Simulation summary

[r2SCAN] NaCaP (P4/nmm): net spin moment = 0.0 μB per atom
[r2SCAN+rVV10] NiBSb2 (I4/mmm, no. 139): density ρ = 7.01 g/cc, ΔE vs. competing phases = 266 meV per atom, E_coh = 4.09 eV per atom, density of states at the Fermi level = 0.34 per eV per atom
[r2SCAN+rVV10] La2FeS4 (P21/m, no. 11): cell volume per atom = 23 A^3/atom
[r2SCAN] Mg2Cr5C3 (P21/m, no. 11): density ρ = 4.88 g/cc
[r2SCAN] V3In2Sn5 (Amm2, no. 38): density ρ = 7.32 g/cc, ΔE vs. competing phases = 29 meV per atom, E_coh = 3.57 eV per atom, density of states at the Fermi level = 0.28 per eV per atom
[r2SCAN+U] ZrV2O6 (Pbca, no. 61): maximum atomic magnetic moment μ_max = 0.74 μB, magnetization = 0.00 T, ferromagnetic stabilization energy relative to the lowest competing magnetic order = -1 meV per magnetic atom
[PET-OMat, harmonic, on a structure that the potential relaxed and DFT didn't] Sc2Ta2N (C2/m, no. 12): minimum optical mode frequency at Γ from a machine-learning force field (MLFF, imaginary modes negative) = 9 cm⁻¹, ML-potential frequency of the top Gamma-point phonon excluding the LO shift = 552 cm⁻¹, lowest cell-doubling zone-boundary phonon frequency (MLIP, imaginary modes shown as negative) = -20 cm⁻¹, frequency of the most unstable phonon mode with a machine-learned interatomic potential (negative, or 0 if all modes are stable) = -24 cm⁻¹, phonon ω_max (MLIP) = 552 cm⁻¹
[PBEsol+DMFT at 600 K] LuNi7O12 (Im-3, no. 204): share of the density of states projected onto magnetic ions at the poorer edge of that gap = 0.00 %